First-principles data

La$_{2}$Au$_{2}$Ga (P4/mbm) | r2SCAN | volume: 25.8 Å³/atom
Ta$_{3}$Mo (C2/m) | EAM (force field) | volume: 17.3 Å³/atom
Ti$_{2}$Co$_{3}$NiSi$_{2}$Ge$_{2}$ (C2) | PET-OMat-S (machine-learned potential) | volume: 13.5 Å³/atom
Sr$_{4}$HfTiO$_{8}$ (Cmmm) | PBEsol | volume: 14.2 Å³/atom
Zn$_{6}$S$_{5}$Se (C222) | r²SCAN+D3(BJ)-ATM | volume: 19.8 Å³/atom
BaAg$_{2}$Ga$_{3}$ (P6/mmm) | r2SCAN | volume: 21.5 Å³/atom
BaCaPt$_{3}$Cu (R3m) | SCAN+rVV10 | volume: 18.8 Å³/atom
Y$_{2}$BiTe (R$\bar{3}$m) | r2SCAN | volume: 30.5 Å³/atom
CSi3 (Pmmn) | r2SCAN | volume: 14.8 Å³/atom
Ti$_{4}$CuTe$_{8}$ (F$\bar{4}$3m) | r2SCAN | volume: 27.2 Å³/atom
LaCoSb$_{2}$ (P4/nmm) | r2SCAN | volume: 24.7 Å³/atom
In$_{2}$Al$_{3}$P$_{3}$S$_{3}$ (Pmm2) | vdW-DF | volume: 24.8 Å³/atom